- NbWMo3 (I4mm), (110) surface, 8.9 Å film: r2SCAN+SOC work function Φ 4.54 eV
- RuS, neutral V_Ru in a sheet, 36-atom supercell: r2SCAN+SOC work function Φ 4.77 eV
- CoNiCu3, (11-20)-oriented slab, roughly 7 angstroms thick: HSE06 (remark: doubtful) work function Φ 4.23 eV
- (010)-oriented Sr3Ir2Ga4 surface (C2/m), 4.5-Å-thick slab: HSE12s work function Φ 2.81 eV